Computed values

With rev-vdW-DF2, we obtain for the (001) facet of orthorhombic Ta2NbSi6 (tantalum niobium silicide) [C222, No. 21] (19.8 Å film) (remark: doubtful: it includes the strain energy of another functional's geometry) a γ_surf of 2.71 J/m2.
Calculations on the (110) surface of Cs2SnBr2I4 [Imm2] (20.6 Å film) with DFT (PBE) yield a γ_surf of 0.04 J/m2.
Calculations on the (010) facet of monoclinic PtNiGe2 (platinum nickel germanide) [P21/c, No. 14] (14.8 Å film) with DFT (PBE) (remark: doubtful: it includes the strain energy of another functional's geometry) yield a γ_surf of 1.09 J/m2.
Calculations on monoclinic ordered In0.5Ga0.5Se0.5Te0.5(100) [C2, No. 5] (8.4 Å film) with DFT (LDA) (remark: doubtful: it includes the strain energy of another functional's geometry) yield a γ_surf of 0.17 J/m2.
With DFT (r2SCAN), we obtain for monoclinic VMo2GeSi5(010) [Cm, No. 8] (4.5 Å film) (remark: doubtful: it includes the strain energy of another functional's geometry) a γ_surf of 2.02 J/m2.
Calculations on the (11-20) surface of wurtzite InP [P63mc] (8.3 Å film) with Vashishta (force field) yield a γ_surf of 0.52 J/m2. Experiment gives InP (F-43m) a surface energy of 0.86 J/m² ((110) face, fracture surface energy).
With DFT (PBEsol), we obtain for wurtzite magnesium selenide(11-20) [P63mc, No. 186] (10.5 Å film) a γ_surf of 0.47 J/m2.
With DFT (PBEsol), we obtain for monoclinic In-Sn compound InSn(010) [C2/m, No. 12] (4.9 Å film) a γ_surf of 0.49 J/m2.
Calculations on trigonal In3AsSb2(11-20) [P-3m1, No. 164] (4.1 Å film) with DFT (PBEsol) yield a γ_surf of 0.39 J/m2.
With DFT (PBEsol), we obtain for the (110) facet of tetragonal TaP (tantalum phosphide) [I41md, No. 109] (4.7 Å film) a γ_surf of 2.33 J/m2.
Calculations on the (11-20) surface of NiAs-type CrSb [P63/mmc] (6.0 Å film) with DFT (PBEsol) (remark: doubtful: it includes the strain energy of another functional's geometry) yield a γ_surf of 1.32 J/m2.
With DFT (PBE), we obtain for the (100) facet of tetragonal LaCoSi (lanthanum cobalt silicide) [P4/nmm, No. 129] (8.1 Å film) a γ_surf of 1.12 J/m2.